First-principles data

AsHf4Te7 (0001) (P3m1) was studied in the study of adsorption in HSE06+D4 (starting from r2SCAN's structures), where its adsorption energy E_ads of COOH calculated using HSE06 with the D4 dispersion correction equals -0.83 eV, its adsorption energy E_ads of HCOO calculated using HSE06 with the D4 dispersion correction equals -0.51 eV and its HSE06-D4 relative adsorption energy ΔΔE_ads(COOH − HCOO) equals -0.32 eV. The (0001) surface of Ni11AuSn4Te8 (P63/mmc) was studied in the study of adsorption in HSE06+D4 (starting from r2SCAN's structures), where its adsorption energy E_ads of COOH calculated using HSE06 with the D4 dispersion correction equals -0.39 eV, its adsorption energy E_ads of HCOO calculated using HSE06 with the D4 dispersion correction equals -0.63 eV and its HSE06-D4 relative adsorption energy ΔΔE_ads(COOH − HCOO) equals 0.24 eV.